Simulation summary

hybrid DFT (HSE06) predicts that the CrZn$_4$ (110) surface (space group No. 87) (4.2 Å slab) (remark: doubtful: it includes the strain energy of another functional's geometry) has a surface formation energy of 1.01 J/m². hybrid DFT (HSE06) predicts that the HfVAu$_4$ (101) surface (space group No. 123) (9.6 Å slab) (remark: doubtful: it includes the strain energy of another functional's geometry) has a surface formation energy of 1.64 J/m². hybrid DFT (HSE06) gives tetragonal Ag2CuSnSe4(100) surface (space group #121) (8.5 Å film) (remark: doubtful: it includes the strain energy of another functional's geometry) a surface formation energy of 0.47 J/m². r2SCAN+rVV10 gives the SrMg$_2$Zn$_2$ (100) surface (space group No. 139) (13.3 Å slab) a surface formation energy of 0.91 J/m².